Simulation summary

Calculations on InP(110) + 20.4 F/nm² (adsorbed on the bare surface) (A = 1.47 nm² per surface cell) with HSE06//r2SCAN+rVV10 (remark: a rebuilt layer, which a real surface needn't reach; r2SCAN+rVV10 missed its lab check on level shifts) yield a valence band edge of the top half of the slab, referenced to the vacuum level of -6.18 eV and a CBM of the slab's upper half vs. vacuum of -4.08 eV. Calculations on a free-standing (111) film of 5 cation layers cut from polar orthorhombic (Pca21) ZrO2 (polar axis c, with 2 × (OH⁻ added on the positive face and H⁺ added on the negative face) per 46 Å² cell) with r2SCAN+rVV10 (remark: not checked against measurements) yield a polar displacement ratio u$_{mid}$/u$_{bulk}$ (mid-film component along u$_{bulk}$) of 200 %, a magnitude of the in-plane relative cation–anion displacement in the middle of the slab of 0.476 Å and a polar displacement of cations relative to anions at the film center, toward the positive surface of 0.331 Å. Calculations on ScAuGe (space group P63mc) (r2SCAN structure) with r2SCAN + Boltzmann transport with a constant mean free path (remark: this method missed its lab check; its Fermi surface is small, so slight doping could change this greatly; the bands' parts of the mean Hall coefficient nearly cancel, so unequal scattering could change even its sign) yield a Hall carrier concentration n$_H$ at 295 K (from the magnitude of the mean R$_H$) of 0.213 ×10²² cm⁻³ and a Hall mobility at 295 K divided by the mean free path in nm of 1.96 cm2/V·s. Calculations on a vacancy of O in rutile TiO2 (space group P42/mnm) (charge +1, spin 1/2, about Cs symmetry, nucleus: O with 3 Ti at 1.87 to 2.05 Å, 2.05 Å from the atom with the most spin) with HSE06 (remark: the defect's images may have set the spin's place; its structure isn't quite that of the measured centre) yield a ¹⁷O HFC principal value A$_{ii}$ (lowest in magnitude) of 1.46 MHz, an oxygen-17 hyperfine interaction tensor eigenvalue with the middle absolute value of 6.61 MHz, a ¹⁷O A-tensor eigenvalue of largest magnitude of 7.64 MHz and a core-polarization contribution to the ¹⁷O isotropic hyperfine coupling constant of -1.20 MHz.